## clean (110) facet of W, tetrakis(dimethylamido)hafnium adsorbed on a full inhibitor layer of (dimethylamino)dimethyl(octyl)silane (bound by SiMe2(nOct)(NMe2) → SiC11H26N* + CH3*; 1.3 per nm²), less one molecule per cell,, supercell area 1.48 nm², p_gas = 10 Pa
transition-state theory on optB88-vdW//r2SCAN+rVV10 results
remark: not checked against measurements; with estimated vibrations
log10(equilibrium coverage) of the molecularly adsorbed species at 250 °C, as a fraction of sites and with reactions neglected: -3.3

## amorphous SiO2 with 4.1 OH per nm², RuO4 adsorbed on a full inhibitor layer of (dimethylamino)dimethyl(octyl)silane (bound by SiMe2(nOct)(NMe2) + H* → SiC10H23* + C2H7N; 2.8 per nm²), less one molecule per cell,, 1.45 nm² cell, gas at 10 Pa
transition-state theory on rev-vdW-DF2//r2SCAN+rVV10 results
remark: not checked against measurements; a better pose may have been missed; one patch of a glass that a learned potential made; the reference layer relaxed to a lower form; the slab has a lower form; with estimated vibrations
log10(equilibrium coverage) of the molecularly adsorbed species at 250 °C, as a fraction of sites and with reactions neglected: -8.6

## clean (110) facet of Mo, MoO2Cl2 adsorbed on a full inhibitor layer of benzenethiol (bound by PhSH → C6H5S* + ½ H2; 2.0 per nm²), less one molecule per cell,, supercell area 1.54 nm², p_gas = 10 Pa
transition-state theory on optB88-vdW//r2SCAN+rVV10 results
remark: not checked against measurements; with estimated vibrations
log10(equilibrium coverage) of the molecularly adsorbed species at 400 °C, as a fraction of sites and with reactions neglected: 0.0

## bare Ru(0001), bis(cyclopentadienyl)cobalt adsorbed on a full inhibitor layer of butanethiol (bound by BuSH → C4H9S* + ½ H2; 5.7 per nm²), less one molecule per cell,, 1.57 nm² cell, gas at 10 Pa
transition-state theory on rev-vdW-DF2//r2SCAN+rVV10 results
remark: not checked against measurements; with estimated vibrations
log10(equilibrium coverage) of the molecularly adsorbed species at 250 °C, as a fraction of sites and with reactions neglected: -8.9